Computed values

formula  symmetry  theory  Bi 6s orbital occupancy per atom  normalized first moment of the occupied Bi 6s projected density of states about E$_{F}$ [eV]  Bi 6p orbital occupancy per atom  normalized first moment of the occupied Bi 6p projected density of states about E$_{F}$ [eV]
La4Pt2Bi  Cmcm  r²SCAN  1.6  -10.68  3.7  -2.17